{"formula": "CsCl-type RuAl", "case": "under biaxial strain of -2.4% in the (001) plane", "xc": "GGA-PBE", "density of states within about 0.2 eV of the Fermi level [states/eV per atom]": 0.760, "mean Fermi velocity [10⁵ m/s]": 5.672, "energy relative to the unstrained cell [meV/atom]": 16.57, "mean in-plane stress, positive in tension [GPa]": -8.369}
{"formula": "TiGe2", "sg": "I4/mmm", "xc": "GGA-PBE", "density of states within about 0.2 eV of the Fermi level [states/eV per atom]": 0.916, "mean Fermi velocity [10⁵ m/s]": 4.241, "energy relative to the Fddd structure [meV/atom]": 166.0}
{"formula": "Ti3NiSi4", "sg": "Pm, #6", "case": "uniaxial strain ε = +0.5% along [010]", "xc": "DFT-LDA", "density of states within about 0.2 eV of the Fermi level [states/eV per atom]": 0.483, "energy relative to the unstrained cell [meV/atom]": 0.046, "uniaxial stress, positive in tension [GPa]": 0.317}
{"formula": "TaP", "sg": "P-6m2", "case": "-2.25% biaxial strain in the (11-20) plane, other dimensions held", "xc": "GGA-PBEsol", "density of states within about 0.2 eV of the Fermi level [states/eV per atom]": 0.148, "energy relative to the unstrained cell [meV/atom]": 29.09, "mean in-plane stress, positive in tension [GPa]": -13.73}
{"formula": "low-temperature phase MnBi", "sg": "P63/mmc", "experimental value": "ordered moment 3.8 μB (powder, for Mn, 293 K, form factor extrapolated to H = 0, neutron diffraction)", "xc": "GGA-PBEsol", "density of states within about 0.2 eV of the Fermi level [states/eV per atom]": 0.492, "mean Fermi velocity [10⁵ m/s]": 5.667, "spin polarisation near the Fermi level [%]": 6.15, "largest spin moment on one atom [μB]": 3.290}
{"formula": "Hf4CN3", "sg": "Cmmm, #65", "case": "uniaxial strain ε = -3% along [100]", "xc": "GGA-PBEsol", "density of states within about 0.2 eV of the Fermi level [states/eV per atom]": 0.249, "energy relative to the unstrained cell [meV/atom]": 15.37, "uniaxial stress, positive in tension [GPa]": -14.03}
{"formula": "ordered Zr0.5Ti0.5Si2", "sg": "F222, #22", "case": "strained +2.25% in shear between [010] and [100]", "xc": "AM05", "density of states within about 0.2 eV of the Fermi level [states/eV per atom]": 0.354, "energy relative to the unstrained cell [meV/atom]": 2.618, "shear stress [GPa]": 2.443}
{"formula": "CoCuGeSi", "sg": "Pm", "case": "+1.6% uniaxial strain along [010], other dimensions held", "xc": "GGA-PBEsol", "density of states within about 0.2 eV of the Fermi level [states/eV per atom]": 0.356, "energy relative to the unstrained cell [meV/atom]": 1.854, "uniaxial stress, positive in tension [GPa]": 3.121}
{"formula": "HfTiTe4", "sg": "P-3m1", "case": "-1.5% uniaxial strain along [11-20], other dimensions held", "xc": "DFT-LDA", "density of states within about 0.2 eV of the Fermi level [states/eV per atom]": 0.416}
{"formula": "Ti2MnIr", "sg": "P4/mmm, #123", "xc": "r²SCAN", "remark": "doubtful", "density of states within about 0.2 eV of the Fermi level [states/eV per atom]": 0.173, "mean Fermi velocity [10⁵ m/s]": 3.897}
{"formula": "VFe5Co4", "sg": "P4/mmm, #123", "xc": "GGA-PBE", "remark": "doubtful", "density of states within about 0.2 eV of the Fermi level [states/eV per atom]": 1.138, "spin polarisation near the Fermi level [%]": -34.85, "largest spin moment on one atom [μB]": 2.696}
{"formula": "ordered GaP0.5Sb0.5", "sg": "P3m1, #156", "case": "external pressure of 3 GPa", "xc": "WC", "density of states within about 0.2 eV of the Fermi level [states/eV per atom]": 0.055}
{"formula": "VMoS2Se2", "sg": "P-6m2", "case": "at 3 GPa", "xc": "GGA-PBE", "density of states within about 0.2 eV of the Fermi level [states/eV per atom]": 0.274, "spin polarisation near the Fermi level [%]": -9.79, "largest spin moment on one atom [μB]": 0.707}
{"formula": "Fe2Pt3Ni3", "sg": "C2/m, #12", "case": "under biaxial strain of -1% in the (001) plane", "xc": "GGA-PBE", "density of states within about 0.2 eV of the Fermi level [states/eV per atom]": 1.045, "spin polarisation near the Fermi level [%]": -53.72, "largest spin moment on one atom [μB]": 2.797, "energy relative to the unstrained cell [meV/atom]": 3.296, "mean in-plane stress, positive in tension [GPa]": -3.878}
{"formula": "Li2GaBC2", "sg": "P-6m2, #187", "xc": "GGA-PBE", "density of states within about 0.2 eV of the Fermi level [states/eV per atom]": 0.107}
{"formula": "Fe2GaAs", "sg": "P21", "case": "+2% biaxial strain in the (001) plane, other dimensions held", "xc": "DFT-LDA", "density of states within about 0.2 eV of the Fermi level [states/eV per atom]": 1.175, "energy relative to the unstrained cell [meV/atom]": 12.08, "mean in-plane stress, positive in tension [GPa]": 7.867}
{"formula": "Ag2Te", "sg": "Cmce, #64", "xc": "r²SCAN", "density of states within about 0.2 eV of the Fermi level [states/eV per atom]": 0.072}
{"formula": "Cr3SnP", "sg": "P-421m", "case": "on the lattice of Cr3GeP", "xc": "GGA-PBEsol", "density of states within about 0.2 eV of the Fermi level [states/eV per atom]": 0.650, "spin polarisation near the Fermi level [%]": 38.04, "largest spin moment on one atom [μB]": 1.567}
{"formula": "ZrNbC2", "sg": "R-3m", "xc": "DFT-LDA", "density of states within about 0.2 eV of the Fermi level [states/eV per atom]": 0.315, "mean Fermi velocity [10⁵ m/s]": 6.312}
{"formula": "Ag2AuBi", "sg": "F-43m, #216", "xc": "PBE+D3(BJ)", "density of states within about 0.2 eV of the Fermi level [states/eV per atom]": 0.486, "mean Fermi velocity [10⁵ m/s]": 7.092}
{"formula": "ordered Sn0.125Si0.375Ge0.5", "sg": "Cm, #8", "case": "under biaxial strain of -1.5% in the (100) plane", "xc": "GFN1-xTB (tight binding)", "density of states within about 0.2 eV of the Fermi level [states/eV per atom]": 0.078}
{"formula": "PtPdGe", "sg": "P-62m, #189", "xc": "DFT-LDA", "density of states within about 0.2 eV of the Fermi level [states/eV per atom]": 0.246}
{"formula": "AlB3N2P2", "sg": "P3m1", "case": "at 1.5 GPa", "xc": "PBE+D3(BJ)", "density of states within about 0.2 eV of the Fermi level [states/eV per atom]": 0.155}
{"formula": "ZrMoN2", "sg": "P-3m1, #164", "xc": "r²SCAN+rVV10", "density of states within about 0.2 eV of the Fermi level [states/eV per atom]": 0.279, "mean Fermi velocity [10⁵ m/s]": 3.819}